DFT results

| compound | method | remark | reaction threshold energy from thermochemistry at 0 K [eV] |
|---|---|---|---|
| gas-phase dissociative electron attachment e⁻ + Mn(EtCp)(OH) → Mn(EtCp) + OH⁻ | r2SCAN-D4//ωB97X-D3(BJ) | not checked against measurements | 2.44 |